Simulation summary

Calculations on rhombohedral Bi2Sb2Te3(11-20) in R-3m, No. 166 (8.7 Å film) with MS-B86bl (remark: doubtful: it includes the strain energy of another functional's geometry) yield an E_surf of 0.3 J/m². With MACE-MPA-0 (machine-learned potential), we obtain for hexagonal Pd6Cu2Ge(10-10) in P-62m, No. 189 (18.8 Å film) an E_surf of 1.4 J/m². With GGA-PBEsol, we obtain for tetragonal gallium niobate(110) in I41md, No. 109 (7.0 Å film) an E_surf of 0.9 J/m². With r2SCAN+rVV10, we obtain for the (110) surface of TiMnPtAl in F-43m (4.2 Å film) (remark: doubtful) an E_surf of 1.9 J/m².